Computed values

Q: What does LDA on r2SCAN+rVV10 geometries give for a free-standing (010) slab of polar orthorhombic (Pca21) ZrO2 with 2 cation layers (polarization along c, H2O adsorbed on both sides, 2 per side per 27 Å² surface cell) (remark: the same calculation in r2SCAN+rVV10 missed its lab check)?
A: The surface formation energy (mean of both faces, relative to the crystal and free H2O at 0 K) is -0.41 J/m².

Task: estimate the PBEsol on r2SCAN+rVV10 geometries result for an unsupported 5-cation-layer HfO2 (101) slab cleaved from the tetragonal P42/nmc phase (indexed with a = 3.6 Å, b = 3.6 Å, c = 5.2 Å, coverage of 3 H2O per 45 Å² on each surface) (remark: the same calculation in r2SCAN+rVV10 missed its lab check; it may have no barrier to the lower form; only metastable).
Answer: surface formation energy (mean of both faces, relative to the crystal and free H2O at 0 K) -0.09 J/m² and reaction energy per H2O taken up by the bare film (negative if exothermic) -1.234 eV